{"compound": "TiO2 (rutile)", "system": "(101) film clamped to the lattice of IrO2, space group P21/c, the ideal rutile cell's axes", "method": "r2SCAN+rVV10", "remark": "this method missed its lab check; r2SCAN+rVV10 missed a lab check of how strain shifts anatase's soft mode; undoped rutile TiO2 comes out much too soft", "soft-mode frequency along the a axis [cm^-1]": 113, "frequency of the b-polarised soft phonon [cm^-1]": 140, "soft phonon frequency for polarization along c [cm^-1]": 113, "a-axis soft-mode contribution normalized to the a-axis ionic dielectric constant": 0.82, "soft-mode fraction of the ionic dielectric constant along b": 0.96, "ratio of the soft-mode dielectric strength to the ionic permittivity along c": 0.26}